DFT results

* TiTaPd4 in P4/mmm, no. 123: DFT-r2SCAN size of the Ta NMR quadrupolar coupling C_Q 86.5 MHz, highest NQR transition frequency for Ta 18.5 MHz
* Sr(BrO3)2·H2O in C2/c, no. 15: DFT-r2SCAN size of the H NMR quadrupolar coupling C_Q 0.265 MHz, highest NQR transition frequency for H 0.206 MHz, EFG V_zz (Br) -45.9 ×10²¹ V/m², asymmetry parameter of the electric field gradient at Br 0.06, size of the Br NMR quadrupolar coupling C_Q 343 MHz, highest NQR transition frequency for Br 172 MHz